Simulation summary

m-HfO2, Cu at the Hf position (Cu_Hf), charge -2, spin 1/2, about C1 symmetry, nucleus: Cu with 4 O at 1.91 to 2.11 Å, part of the defect and with the most spin | r²SCAN on HSE06 geometries | net spin within the atom's Voronoi cell 0.672 electrons
Si2N2O in Cmc21, orthorhombic, vacancy on the N sublattice (V_N), charge -2, spin 1/2, about C1 symmetry, nucleus: Si with 1 O at 1.68 Å, 2 N at 1.78 to 1.82 Å and 1 Si at 2.36 Å, 2.36 Å from the atom with the most spin | DD-PBE0 on HSE06 geometries | net spin within the atom's Voronoi cell 0.138 electrons
α-quartz SiO2 in P3221, trigonal, Ge at the Si position neighboring a native O interstitial (Ge_Si–O_i), charge +1, spin 1/2, about C1 symmetry, nucleus: Si with 4 O at 1.60 to 1.63 Å, 4.71 Å from the atom with the most spin | HSE06 hybrid DFT | net spin within the atom's Voronoi cell 0.001 electrons
diamond cubic Si in Fd-3m, Au on Si's site next to interstitial F, charge 0, spin 1, about Cs symmetry, nucleus: Si with 4 Si at 2.36 Å, 3.71 Å from the atom with the most spin, mean of 4 alike | PBEsol on HSE06 geometries (remark: the ground state is unsure) | net spin within the atom's Voronoi cell 0.022 electrons
rutile TiO2, Fe at the Ti position (Fe_Ti), charge +2, spin 2, about Cs symmetry, nucleus: Ti with 6 O at 1.86 to 2.08 Å, 2.98 Å from the atom with the most spin | DD-PBE0 on HSE06 geometries | net spin within the atom's Voronoi cell -0.004 electrons
rutile SnO2 in P42/mnm, C on O's site, charge -1, spin 1/2, about C2v symmetry, nucleus: Sn with 6 O at 2.03 to 2.07 Å, 4.85 Å from the atom with the most spin, mean of 4 alike | PBEsol on HSE06 geometries | net spin within the atom's Voronoi cell 0.001 electrons
monoclinic ZrO2 in P21/c, monoclinic, native Zr interstitial (Zr_i), charge +1, spin 1/2, about C1 symmetry, nucleus: Zr with 7 O at 2.13 to 2.29 Å and 1 Zr at 2.76 Å, 2.76 Å from the atom with the most spin | r²SCAN on HSE06 geometries | net spin within the atom's Voronoi cell 0.269 electrons
β-Si3N4, P at the Si position neighboring P at the Si position (P_Si–P_Si), charge -1, spin 1/2, about C1 symmetry, nucleus: Si with 4 N at 1.73 to 1.75 Å, 2.88 Å from the atom with the most spin | PBEsol on HSE06 geometries (remark: this charge is never the stable one) | net spin within the atom's Voronoi cell 0.019 electrons
4H-SiC in P63mc, hexagonal, Ti at the Si position (Ti_Si), 4H polytype, charge -1, spin 1/2, on the quasi-cubic site of Si, about C1 symmetry, nucleus: Ti with 4 C at 2.02 to 2.12 Å, part of the defect and with the most spin | HSE06 hybrid DFT (remark: not fully relaxed; sensitive to the k-mesh) | net spin within the atom's Voronoi cell 0.817 electrons | s contribution to the site's PAW-sphere spin magnetisation 0.007 electrons | atomic p spin population ρp (PAW sphere) 0.005 electrons | integrated d spin density inside the atomic PAW sphere 0.758 electrons
InP, native P interstitial (P_i), charge +2, spin 1/2, about C3v symmetry, nucleus: In with 4 P at 2.54 to 2.63 Å, 3.42 Å from the atom with the most spin, mean of 3 alike | HSE06 hybrid DFT (remark: this charge is never the stable one) | net spin within the atom's Voronoi cell 0.016 electrons | s contribution to the site's PAW-sphere spin magnetisation 0.003 electrons | atomic p spin population ρp (PAW sphere) 0.008 electrons | integrated d spin density inside the atomic PAW sphere 0.004 electrons
GaAs, arsenic–gallium divacancy (V_As–V_Ga), charge +1, spin 1/2, about Cs symmetry, nucleus: As with 3 Ga at 2.45 Å, with the most spin | DD-PBE0 on HSE06 geometries (remark: sensitive to the k-mesh) | net spin within the atom's Voronoi cell 0.374 electrons
ordered Hf0.5Zr0.5O2 in Pc, monoclinic, Al at the Hf position (Al_Hf), polar orthorhombic phase, Hf and Zr in alternate (001) planes, charge +1, spin 1, about C1 symmetry, nucleus: Hf with 7 O at 2.02 to 2.23 Å, 3.73 Å from the atom with the most spin | r²SCAN on HSE06 geometries (remark: a lower, rearranged state exists) | net spin within the atom's Voronoi cell -0.016 electrons